Calculated properties

crystal, symmetry, case, functional, remark, result
CuAl3As2Te2, P-4m2, on the lattice of CuGa3As2Te2, DFT-HSE06, -, calculated band gap Eg 1.6 eV
PbSn2Se2Te, P3m1, -, DFT-HSE06, doubtful: it includes the strain energy of another functional's geometry, heat of formation -0.4 eV atom⁻¹